Calculated properties

crystal & symmetry & case & method & remark & mean hole mass in HSE06 [mₑ] & experimental value \\
\hline
monoclinic ZnBe2Te3 & Cc & - & HSE06 with spin-orbit coupling where it matters, averaged at 300 K, over all directions & - & 0.43 & - \\
ZnTe & F-43m & carriers: holes & HSE06 with spin-orbit coupling where it matters, averaged at 300 K & - & 0.47 & hole mass = 0.65 m_e (298 K) \\
rhombohedral SnAs2S6 & R3 & - & HSE06 with spin-orbit coupling where it matters, averaged at 300 K, over all directions & - & 1.53 & - \\
orthorhombic Sr2PrInSe5 & Cmc21 & - & HSE06 with spin-orbit coupling where it matters, averaged at 300 K & without spin-orbit coupling & 1.66 & - \\
tetragonal yttrium oxyfluoride & - & - & HSE06 with spin-orbit coupling where it matters, averaged at 300 K, over all directions & - & 1.73 & - \\
Ca4ZnO5 & I4 & - & HSE06 with spin-orbit coupling where it matters, averaged at 300 K, over all directions & - & 2.82 & - \\
tetragonal Al2GeSe & I-42d & carriers: holes & HSE06 with spin-orbit coupling where it matters, averaged at 300 K, over all directions & - & 0.63 & - \\
trigonal ordered Ga0.5Al0.5N & P3m1 & - & HSE06 with spin-orbit coupling where it matters, averaged at 300 K, over all directions & - & 1.62 & - \\
tetragonal Zn2GeS4 & I-42m & - & HSE06 with spin-orbit coupling where it matters, averaged at 300 K, over all directions & - & 1.12 & - \\
monoclinic Ga2Se5 & C2/m & - & HSE06 with spin-orbit coupling where it matters, averaged at 300 K & - & 0.47 & - \\
BeCdGe2P4 & I-4 & - & HSE06 with spin-orbit coupling where it matters, averaged at 300 K, over all directions & - & 0.43 & - \\
chalcopyrite MgSnAs2 & - & - & HSE06 with spin-orbit coupling where it matters, averaged at 300 K, over all directions & - & 0.51 & - \\
tetragonal barium trisulfide & P-421m & carriers: holes & HSE06 with spin-orbit coupling where it matters, averaged at 300 K, over all directions & - & 1.63 & - \\
tetragonal BeCdSi2P4 & I-4 & - & HSE06 with spin-orbit coupling where it matters, averaged at 300 K, over all directions & - & 0.53 & - \\
tetragonal TiSn4O10 & P-421m & carriers: holes & HSE06 with spin-orbit coupling where it matters, averaged at 300 K, over all directions & - & 2.87 & - \\
defect chalcopyrite CdIn2Te4 & I-4 & carriers: holes & HSE06 with spin-orbit coupling where it matters, averaged at 300 K, over all directions & - & 0.44 & - \\